Calculated properties

a single Pd adatom on α-cristobalite SiO2(101) with 2.4 OSiMe3 and 2.4 OH per nm², unreacted with the surface by DFT (PBEsol) (remark: the same calculation in r2SCAN+rVV10 missed its lab check; may include a change of the surface itself; an atom lies within the surface; rests on an intact structure that is metastable against reacting with the surface) → E_bind vs. free atom (> 0 if bound) 2.02 eV
a single Au adatom on bare InP(110), unreacted with the surface by HSE06+D3(BJ)//r²SCAN+rVV10 (remark: the same calculation in r2SCAN+rVV10 missed its lab check) → E_bind vs. free atom (> 0 if bound) 2.36 eV
isolated Zn adatom on clean Ta-terminated θ-TaN(0001), unreacted with the surface by r²SCAN+rVV10 (remark: this method missed its lab check; the program warned about an electronic state; the slab's magnetism may be an artefact) → E_bind vs. free atom (> 0 if bound) 2.26 eV
single Zn adatom on the Ag(111) surface, unreacted with the surface by DFT (PBEsol) (remark: the same calculation in r2SCAN+rVV10 missed its lab check) → E_bind vs. free atom (> 0 if bound) 1.11 eV
isolated Sb adatom on the 4H SiC(0001) surface in which each top Si atom carries a single H, unreacted with the surface by DFT (PBEsol) (remark: the same calculation in r2SCAN+rVV10 missed its lab check; rests on an intact structure that is metastable against reacting with the surface) → E_bind vs. free atom (> 0 if bound) 0.07 eV
single Sb adatom on clean ZrN(100), unreacted with the surface by DFT (PBEsol) (remark: the same calculation in r2SCAN+rVV10 missed its lab check) → E_bind vs. free atom (> 0 if bound) 3.51 eV
single Mn adatom on a free monolayer of MoS2, with one top S in 16 missing, unreacted with the surface by r²SCAN+rVV10 (remark: this method missed its lab check) → E_bind vs. free atom (> 0 if bound) 3.46 eV